DFT results

Within HSE06 ΔSCF on r²SCAN geometries, a Ga atom (neighbours O at 1.83, 1.86, 1.87 and 1.90 Å; nearest metal Zn at 3.16 Å; 2.92 Å from the defect) at interstitial H (charge +1; as a hydroxyl; nearest metals Ga at 2.4 Å, In at 2.6 Å, Zn at 2.7 Å, Zn at 2.7 Å and Ga at 2.9 Å) in non-crystalline InGaZnO4 formed by cooling at 3 kelvin per picosecond (remark: not checked against measurements; a learned potential made the glass; without the cell's charged background, about 0.2 eV higher per unit of positive charge) is found to have a Ga 2p binding energy relative to the average for gallium in the defect-free film of 0.10 eV.